Formula; Method; Directional harmonic mean hole mass ⟨1/mh*⟩⁻¹ [m_0]
CdI2-type SnSe2; rev-vdW-DF2; 0.588